Calculated properties

CoFe2(11-20) surface in P-3m1, #164 / RPBE / RPBE adsorption energy of H -0.47 eV / RPBE adsorption energy of N -0.63 eV / DFT-RPBE ΔΔE_ads(H − N) 0.16 eV
NiPd2Te4(001) surface in C2/m, #12, slab: large / RPBE / RPBE adsorption energy of H 0.47 eV / energy of adsorption of CO (GGA-RPBE) -0.06 eV / E_ads(H) − E_ads(CO) (RPBE) 0.54 eV
Cr4GaB4 in P-4m2, (001) surface / RPBE / RPBE adsorption energy of H -0.28 eV / RPBE adsorption energy of S -0.89 eV / DFT-RPBE ΔΔE_ads(H − S) 0.60 eV
Al4CuFe3(001) surface in P4/mmm, #123, slab: large / RPBE / RPBE adsorption energy of H -0.35 eV / RPBE adsorption energy of N -0.87 eV / DFT-RPBE ΔΔE_ads(H − N) 0.52 eV
TaGaSi in Cmcm, (131) surface / RPBE / RPBE adsorption energy of H -0.14 eV
GaGe2Ni6Sb in P3m1, #156 / RPBE (remark: +0.05 eV on another face) / RPBE adsorption energy of H -0.51 eV
arsenopyrite-type RuSbTe(100) surface in P21/c, #14 / RPBE / RPBE adsorption energy of H -0.25 eV
N4TaTi3(100) surface in I4/mmm, #139, slab: large / RPBE / RPBE adsorption energy of H -0.31 eV
PdPbGe in P213, (100) surface / RPBE / RPBE adsorption energy of H 0.25 eV
RuTa(100) surface in P2/m, #10, slab: large / RPBE / RPBE adsorption energy of H -0.68 eV
Ir2Pd2Zr(010) surface in Cmmm, #65 / RPBE / RPBE adsorption energy of H -0.11 eV / energy of adsorption of OH (GGA-RPBE) 0.49 eV / E_ads(H) − E_ads(OH) (RPBE) -0.61 eV
Pt2Sn3Zr(111) surface in Pn-3m, #224 / RPBE / RPBE adsorption energy of H -0.43 eV
half-Heusler CuMgSb(110) surface / RPBE / RPBE adsorption energy of H -0.17 eV / energy of adsorption of OH (GGA-RPBE) -1.10 eV / E_ads(H) − E_ads(OH) (RPBE) 0.94 eV
Mg15Si in P-6m2, (0001) surface / RPBE / RPBE adsorption energy of H -0.32 eV
ordered In0.125Ga0.875Sb(110) surface in F-43m, #216 / RPBE (remark: relaxed again to a volume 9% larger than its try's) / RPBE adsorption energy of H 0.61 eV
CaK2O4Sn(10-1) surface in P2/c, #13 / RPBE / RPBE adsorption energy of H -0.08 eV
Al5Rh6Zn(001) surface in Immm, #71 / RPBE / RPBE adsorption energy of H -0.34 eV / energy of adsorption of OH (GGA-RPBE) -0.26 eV / E_ads(H) − E_ads(OH) (RPBE) -0.07 eV
Co3Ge4Ni(011) surface in Pm, #6 / RPBE / RPBE adsorption energy of H -0.34 eV / RPBE adsorption energy of S -1.03 eV / DFT-RPBE ΔΔE_ads(H − S) 0.69 eV
B6Fe3Li2Ni18(0001) surface in R-3m, #166 / RPBE / RPBE adsorption energy of H -0.52 eV / energy of adsorption of OH (GGA-RPBE) -0.44 eV / E_ads(H) − E_ads(OH) (RPBE) -0.07 eV
Ir2Te3(01-12) surface in R-3c, #167, slab: large / RPBE / RPBE adsorption energy of H -0.20 eV / energy of adsorption of OOH (GGA-RPBE) 3.72 eV / E_ads(H) − E_ads(OOH) (RPBE) -3.92 eV
LuMg2Ni in Cmcm, (010) surface, slab: large / RPBE / RPBE adsorption energy of H -0.03 eV / energy of adsorption of CO (GGA-RPBE) -0.36 eV / E_ads(H) − E_ads(CO) (RPBE) 0.33 eV
Zr5Pd5Cu2Au8 in P2/c, (010) surface / RPBE / RPBE adsorption energy of H -0.38 eV
Ni26Bi15S16 in Pm, (010) surface / RPBE (remark: relaxed again to a volume 11% larger than its try's) / RPBE adsorption energy of H 0.03 eV
In2Zr(116) surface in I41/amd, #141, slab: large / RPBE / RPBE adsorption energy of H -0.47 eV / RPBE adsorption energy of N -1.32 eV / DFT-RPBE ΔΔE_ads(H − N) 0.86 eV
BiRu3Sb5(010) surface in Pc, #7 / RPBE / RPBE adsorption energy of H 0.14 eV
Co3Ge3IrSb6Se3(10-11) surface in R-3, #148 / RPBE / RPBE adsorption energy of H -0.45 eV
Au5Be10Rh7(0001) surface in R-3m, #166 / RPBE / RPBE adsorption energy of H -0.04 eV
Ba5In4Se3(001) surface in I4/mmm, #139 / RPBE / RPBE adsorption energy of H 0.18 eV
CoRhGa2 in Fm-3m, (110) surface / RPBE / RPBE adsorption energy of H -0.18 eV
Co2Ge2Sm(001) surface in I4/mmm, #139 / RPBE / RPBE adsorption energy of H -0.18 eV / RPBE adsorption energy of S -2.57 eV / DFT-RPBE ΔΔE_ads(H − S) 2.40 eV
Ca3Pb13Pd4(110) surface in Pm-3n, #223, slab: large / RPBE / RPBE adsorption energy of H 0.20 eV / energy of adsorption of CO (GGA-RPBE) -0.59 eV / E_ads(H) − E_ads(CO) (RPBE) 0.79 eV
GePtSc(101) surface in Pnma, #62 / RPBE / RPBE adsorption energy of H -0.27 eV / energy of adsorption of CH3 (GGA-RPBE) 0.73 eV / E_ads(H) − E_ads(CH3) (RPBE) -0.99 eV